| Compound | Symmetry | System | Functional | Total magnetic moment per atom [μB per atom] |
|---|---|---|---|---|
| USb | Fm-3m | (001) surface, 9.1 Å film | DFT-LDA | 1.28 |
| CoIn₂ | Fddd, orthorhombic | (100) slab, 5.2 Å thick film | GGA-PBEsol | 0.30 |